DFT results

Calculations on Cs$_3$CoFe$_3$O$_8$ (P1, #1) with r2SCAN+U yield a bulk elastic modulus of 45 GPa. With r²SCAN, we obtain for NaLi6La4V8O24 (Pmm2) a bulk elastic modulus of 174 GPa. With r²SCAN, we obtain for MnIrSi (P-62m, #189) a bulk elastic modulus of 201 GPa. Calculations on MnBe3 (I4/mmm) with r²SCAN yield a bulk elastic modulus of 167 GPa. Calculations on Mn$_2$Fe$_2$Co (R-3m, #166) with r²SCAN yield a bulk elastic modulus of 134 GPa. Calculations on FeCoGa$_2$ (P4/mmm, #123) with r²SCAN yield a bulk elastic modulus of 148 GPa. Calculations on andalusite (Al$_2$SiO$_5$) with r2SCAN+rVV10 yield a bulk elastic modulus of 162 GPa. In the lab, it shows a bulk modulus of 162 GPa (andalusite, 300 K). With r²SCAN, we obtain for PdGeTeO$_6$ (P312, #149) a bulk elastic modulus of 152 GPa. Calculations on LaNi$_3$Au$_2$ (P6/mmm, #191) with GGA-PBEsol yield a bulk elastic modulus of 147 GPa. Calculations on magnesium orthosilicate (Cmmm, #65) with r²SCAN yield a bulk elastic modulus of 152 GPa. In experiments on Mg2SiO4 (olivine), the bulk modulus is 128 GPa (isothermal). Calculations on YFe2Ge2 (I4/mmm) with GGA-PBEsol yield a bulk elastic modulus of 135 GPa. Calculations on Fe3Ni2Si3 (P63/mcm) with GGA-PBEsol yield a bulk elastic modulus of 203 GPa. With r²SCAN, we obtain for Sr$_8$Ru$_4$WTeO$_{24}$ (C2/m, #12) a bulk elastic modulus of 122 GPa. Calculations on (NO$_2$)$_2$Zr$_4$(NO$_3$)(PO$_4$)$_2$(OH)F$_{10}$ (P1, #1) with r²SCAN yield a bulk elastic modulus of 16 GPa. With r2SCAN+U, we obtain for Mn$_8$Al$_4$B$_8$PoO$_{24}$S (P-42m, #111) a bulk elastic modulus of 142 GPa. With r2SCAN+U, we obtain for copper metaborate (I4$_1$/amd, #141) a bulk elastic modulus of 119 GPa.